## CuZr2S4 [I41/amd], Au_{Cu} center, 1/4 substitution
DFT-r2SCAN results
DOS within ~0.4 eV of EF: 0.375 states/eV per atom

## ZnTa3C2 [P63/mmc], Ti_{Ta} center (6-fold site), 1/24 substitution
DFT-HSE06 results
DOS within ~0.4 eV of EF: 0.298 states/eV per atom

## Ni2H [P-3m1], neutral V_{Ni} center, 27 atoms per supercell
OFR2 results
DOS within ~0.4 eV of EF: 1.242 states/eV per atom
spin polarisation of the electronic states near the Fermi level: -25.11 %
maximum local spin moment: 0.284 μ_B

## Pt2LaCa2 [I4/mmm]
DFT-HSE06 results
DOS within ~0.4 eV of EF: 0.490 states/eV per atom

## UCoAl [P-62m]
DFT-PBEsol results
DOS within ~0.4 eV of EF: 1.584 states/eV per atom
spin polarisation of the electronic states near the Fermi level: 36.42 %
maximum local spin moment: 0.968 μ_B

## Ga2Pd2SrBa [P-3m1], neutral V_{Ga} center, 24 atoms per supercell
DFT-r2SCAN results
DOS within ~0.4 eV of EF: 0.638 states/eV per atom

## Cr5Mn3W4Ge2Si2 [Fmm2]
r2SCAN+rVV10 results
DOS within ~0.4 eV of EF: 0.629 states/eV per atom
spin polarisation of the electronic states near the Fermi level: -2.11 %
maximum local spin moment: 2.662 μ_B
enthalpy of mixing ΔH_mix from the P4/mmm end members W2Mn4GeSi and W2Cr4GeSi: 0.522 meV per atom

## D022 TiAl3 [I4/mmm], Pb substituting for Al (site 1 of 2), 1 in 27
mBEEF results
DOS within ~0.4 eV of EF: 0.421 states/eV per atom

## LaPd2Al4Si [P4/nmm]
DFT-HSE06 results
DOS within ~0.4 eV of EF: 0.284 states/eV per atom

## In5Rh [I4/mcm]
r2SCAN+rVV10 results
DOS within ~0.4 eV of EF: 0.392 states/eV per atom

## CuNi2Ti [Pmmn], Nb_{Ti} center, 1/8 substitution
DFT-r2SCAN results
DOS within ~0.4 eV of EF: 0.520 states/eV per atom

## HfZrCN [P3m1], O substituting for N (site 1 of 3), 1 in 9
DFT-r2SCAN results
DOS within ~0.4 eV of EF: 0.227 states/eV per atom

## GaInCo2Ir2Hf2 [P-4m2], neutral V_{Ir} center, 32 atoms per supercell
DFT-PBEsol results
DOS within ~0.4 eV of EF: 0.473 states/eV per atom
spin polarisation of the electronic states near the Fermi level: 24.23 %
net spin magnetic moment per cell: 5.07 μ_B
maximum local spin moment: 0.912 μ_B

## NiCoB [Fdd2]
HSEsol results
DOS within ~0.4 eV of EF: 0.399 states/eV per atom

## In3Zn4La2Mg [C222]
DFT-r2SCAN results
DOS within ~0.4 eV of EF: 0.363 states/eV per atom

## In2Al2N3Sb [Pm], neutral In vacancy (site 2 of 4), 32-atom cell
DFT-HSE06 results
remark: doubtful
DOS within ~0.4 eV of EF: 0.103 states/eV per atom